Computed values

| Compound | System | Theory | Result |
|---|---|---|---|
| the second intermediate in the aqueous cleavage of the Ge-Si bond of GeH2(OH)-SiH3 (a cluster model of SiGe) by F⁻ with NH4⁺ | 3 further explicit waters, etchant at 1 mol/L, its parts already together, associative path; at this point: with the bond broken and a new group on the center | B3LYP-D4/C-PCM | internuclear distance of the scissile Ge–Si bond to the leaving group 4.293 Å; germanium–fluorine distance in the new bond 1.813 Å; bond angle between the newly attached and departing groups 89 deg |
| the first transition state in the aqueous cleavage of the Ge-Si bond of Ge(SiH3)(OH)2-SiH3 (a cluster model of SiGe) by water | 2 further explicit waters, in pure water, direct path with no adduct; at this point: Ge-O forms and Ge-Si breaks | B3LYP-D4/C-PCM | internuclear distance of the scissile Ge–Si bond to the leaving group 3.397 Å; magnitude of the imaginary wavenumber 82 cm-1; r(Ge–O, forming) 1.906 Å; forming bond–leaving group bond angle 88 deg |